Computed values

compound  space group  system  measured  method  remark  result
TlInCl6  C2  -  -  BEEF-vdW  -  modulus of rigidity (Hill average) 5.98 GPa; E_VRH 15.71 GPa; maximum zone-centre vibrational frequency of the computational cell 249.7 1/cm; ν (Hill average) 0.314
ScNbRuRh  F-43m  -  -  DFT-PBEsol  without LO-TO splitting  top zone-centre optical mode 260 1/cm
InGa3Se3S  Pm  atomically thin sheet, 1 layer  -  HSE06+D3  -  calculated electronic band gap 2.7 eV
TiNb5  Cmmm  -  -  DFT (r2SCAN)  -  a 4.643 Å; unit-cell edge length b 13.95 Å; c-axis lattice parameter 3.305 Å; D_calc 7.947 g/cm^3; average distance from each atom to its closest neighbor 2.829 Å; separation of the closest pair of atoms 2.808 Å
Y6Si2SbTe3  P-1  neutral Si vacancy, 36-atom cell, from the pure elements  -  DFT-PBEsol  -  E_f 2.3 eV
Ti2Au3  P4/nmm  -  -  MACE-MPA-0 (machine-learned potential)  without LO-TO splitting  top zone-centre optical mode 247 1/cm
(110) ScAgZn2 surface  Fm-3m  18.0 Å film  -  hybrid DFT (HSE06)  -  vacuum work function 3.9 eV
cubic barium zirconate  -  lithium dopant on a zirconium site (Li_Zr), 1 in 8  undoped BaZrO3 (cubic perovskite, Pm-3m): band gap 5.3 eV  DFT (r2SCAN)  doubtful: the moment doesn't fit the electron count, so bands are partly filled on this k-mesh  calculated largest energy gap near the Fermi level 3.562 eV; calculated highest occupied to lowest unoccupied eigenvalue gap 0.000 eV
AlOCl (aluminum oxychloride)  -  neutral vacancy on the chlorine sublattice (V_Cl) in a sheet, 24-atom cell  -  DFT (r2SCAN)  -  thickness excluding van der Waals radii 5.513 Å; mean radial displacement of the defect's first coordination shell (positive outward) -0.091 Å; maximum atomic displacement in the host lattice 0.093 Å
V5O12  P1  neutral lithium interstitial defect (Li_i), 34-atom cell, O-rich  -  SCAN+rVV10  doubtful: it includes the strain energy of another functional's geometry  E_f -3.7 eV
MnCoPt6Pd2Ni2  Pm  -  -  DFT (r2SCAN)  -  magnetic moment per atom 0.9 μB/atom
Ti4Rh5Al  P4/mmm  -  -  hybrid DFT (HSE06)  doubtful: it includes the strain energy of another functional's geometry  formation energy from the elements -1.0 eV/atom
(101) TiBi2 surface  I4/mcm  4.5 Å film  -  DFT-PBEsol  -  surface energy σ 0.8 J/m^2
Hf3TiS5Se3  Cm  atomically thin sheet, 1 layer  -  HSEsol  doubtful  ionization potential 6.5 eV
KSmS2  R-3m  (11-20) surface, 6.2 Å film  -  hybrid DFT (HSE06)  -  magnetic moment per atom 1.2 μB/atom
MnFeNi2  P4/mmm  -  -  DFT (r2SCAN)  -  D(E) averaged from about 0.4 eV below to about 0.4 eV above EF 0.648 states/eV per atom; maximum local spin moment 3.400 μ_B
CaPtSi  P213  (001) surface, 12.6 Å film  -  rMS-RPBEl  doubtful: it includes the strain energy of another functional's geometry  surface energy σ 1.3 J/m^2
Rb2NaIrCl6  P-3m1  -  -  DFT (r2SCAN)  -  calculated minimum vertical band gap 2.450 eV
BaMgF4 (barium magnesium fluoride)  Cmcm  gold dopant on a magnesium site (Au_Mg), 1 in 4  -  DFT-PBEsol  -  cell spin magnetic moment 1 μ_B; maximum local spin moment 0.584 μ_B
Ca2MgPd2  Immm  -  -  r2SCAN+rVV10  doubtful: it includes the strain energy of another functional's geometry  formation energy from the elements -0.6 eV/atom
(110) TiMo2Al surface  F-43m  8.8 Å film  -  hybrid DFT (HSE06)  -  vacuum work function 4.5 eV
(110) Y2ZnAl surface  P4/mmm  10.0 Å film  -  N12  -  D(E) averaged from about 0.2 eV below to about 0.2 eV above EF 0.949 states/eV per atom
BaCaAg2Zn2  C2/m  strontium dopant on a calcium site (Sr_Ca), 1 in 4  -  vdW-DF-C09  -  D(E) averaged from about 0.4 eV below to about 0.4 eV above EF 0.647 states/eV per atom
RhPdAs  P-62m  -  -  DFT (r2SCAN)  -  D(E) averaged from about 0.2 eV below to about 0.2 eV above EF 0.264 states/eV per atom